monoclinic HfO2 (P21/c), Sr on Hf's site, net spin 0 μB at charge 0 and 1 μB at charge -1, in a metastable form at charge 0 by HISS (remark: one charge is never the lowest (negative U); the host also self-traps holes; such values missed their lab check) => E_abs for hole photoemission to the valence band from q = 0 (vertical) 6.46 eV
HfZrO4 (Pc), Pt on Hf's site, net spin 1 μB at charge +1 and 0 μB at charge 0 by r2SCAN (remark: the host also self-traps holes; such energies were too low in their lab check) => E_abs for hole photoemission to the valence band from q = +1 (vertical) 1.32 eV
alpha-Al2O3, Ru substituting for Al (Ru_Al), spin-polarized, total moment 0 μB at charge state -1 and 1 μB at charge state -2 by DD-r2SCAN (remark: one charge is never the lowest (negative U); such values missed their lab check) => vertical excitation energy from the defect level to the CBM, initial charge state -2 3.09 eV, vertical emission energy for recombination of a valence band hole with the defect in charge state -2 7.06 eV
β-Ga2O3 (C2/m), vacancy of O next to interstitial H, on the O site with 4 Ga neighbours at a mean 2.01 Å, net spin 0 μB at charge +3 and 1 μB at charge +2, in a metastable form at charge +2 by DD-r2SCAN (remark: one charge is never the lowest (negative U); the pair isn't bound at some charges; such values missed their lab check) => vertical excitation energy from the defect level to the CBM, initial charge state +2 2.48 eV
Si-I, Mn substitutional (Mn_Si), spin-polarized, total moment 4 μB at charge state -1 and 5 μB at charge state -2 by DD-r2SCAN (remark: such values missed their lab check) => vertical excitation energy from the defect level to the CBM, initial charge state -2 0.22 eV, vertical emission energy for recombination of a valence band hole with the defect in charge state -2 0.93 eV, E_abs for hole photoemission to the valence band from q = -1 (vertical) 1.13 eV
InGaZnO4 (indium gallium zinc oxide) (P2/m, #10), N substituting for O (N_O), cation-ordered cell, O site with 2 Ga + 2 Zn neighbours and average bond length 2.03 Å, M = 1 μB at charge 0, M = 0 μB at charge -1 by HSE06 (remark: such energies were too low in their lab check) => vertical excitation energy from the defect level to the CBM, initial charge state -1 1.91 eV, vertical emission energy for recombination of a valence band hole with the defect in charge state -1 1.11 eV
wurtzite AlN, H in an interstitial position (H_i), net spin moment: 0 μB for charge +1, 1 μB for charge 0, metastable defect configuration for charge 0 by HISS (remark: one charge is never the lowest (negative U); such values missed their lab check) => vertical excitation energy from the defect level to the CBM, initial charge state 0 2.93 eV, vertical emission energy for recombination of a valence band hole with the defect in charge state 0 3.69 eV
monoclinic ZrO2, Te substituting for O (Te_O), O site in a shell of 4 Zr, mean radius 2.21 Å, charge states +5 and +4 with net moments of 1 μB and 0 μB respectively, the +4 state being metastable by r2SCAN (remark: it has rearranged away from the named sites; one charge is never the lowest (negative U); an unsure charge correction; the host also self-traps holes; such energies were too low in their lab check) => E_abs for hole photoemission to the valence band from q = +5 (vertical) 1.52 eV
wurtzite GaN (P63mc), As on N's site next to a vacancy of Ga, net spin 1 μB at charge 0 and 0 μB at charge -1 by HISS (remark: the same atoms are lower as another defect; it has rearranged away from the named sites; one charge is never the lowest (negative U); such values missed their lab check) => vertical excitation energy from the defect level to the CBM, initial charge state -1 2.51 eV, vertical emission energy for recombination of a valence band hole with the defect in charge state -1 1.55 eV
α-quartz SiO2 (P3221), As on Si's site next to a vacancy of O, net spin 0 μB at charge +1 and 1 μB at charge 0, in a metastable form at charge 0 by r2SCAN (remark: such energies were too low in their lab check) => vertical excitation energy from the defect level to the CBM, initial charge state 0 5.23 eV, vertical emission energy for recombination of a valence band hole with the defect in charge state 0 1.38 eV
4H-SiC (P63mc), S on Si's site, on the quasi-cubic site of Si, net spin 1 μB at charge -1 and 0 μB at charge -2 by r2SCAN (remark: one charge would lose its carrier to a band; such energies were too low in their lab check) => vertical excitation energy from the defect level to the CBM, initial charge state -2 0.33 eV, vertical emission energy for recombination of a valence band hole with the defect in charge state -2 2.27 eV
diamond-cubic Ge, O substitutional (O_Ge), spin-polarized, total moment 1 μB at charge state -1 and 0 μB at charge state -2 by DD-r2SCAN (remark: it has rearranged away from the named sites; such values missed their lab check) => vertical excitation energy from the defect level to the CBM, initial charge state -2 0.27 eV, vertical emission energy for recombination of a valence band hole with the defect in charge state -2 0.43 eV, E_abs for hole photoemission to the valence band from q = -1 (vertical) 0.67 eV